Simulation summary

## ruthenium aluminide (RuAl) [Pm-3m], surface step with line direction [1-10] on the (110) plane, unreconstructed monolayer-high step on vicinal (5 5 -1) with 14.9 Å wide terraces, second most favorable edge termination in PBEsol at the midpoint of the chemical potential range, 7-fold Ru as its least coordinated atom, Al-deficient by 0.5 atoms per step repeat compared with bulk plus terraces
RPBE on rescaled PBEsol geometries results
remark: rough, as it depends on the slab's thickness; such dipoles came out smaller than the few measured ones
step-induced dipole moment μ per edge repeat (μ > 0 lowers the work function): -0.012 D

## molybdenum disilicide (MoSi2), surface step with line direction [3-31] on the (110) plane, C11b structure, unreconstructed, one layer high, from the vicinal (5 4 -3) surface with terraces 10.2 Å wide
RPBE on rescaled PBEsol geometries results
remark: such dipoles came out smaller than the few measured ones
step-induced dipole moment μ per edge repeat (μ > 0 lowers the work function): 0.037 D

## titanium nitride (TiN) [Fm-3m], close-packed A-type step (square microfacet) on the N-terminated (111) surface, unreconstructed monolayer-high step on vicinal (335) with 9.5 Å wide terraces, second most favorable edge termination in PBEsol at the midpoint of the chemical potential range, 3-fold Ti as its least coordinated atom, N-deficient by 1.3 atoms per step repeat compared with bulk plus terraces
PBEsol results
remark: such dipoles came out smaller than the few measured ones
step-induced dipole moment μ per edge repeat (μ > 0 lowers the work function): 1.999 D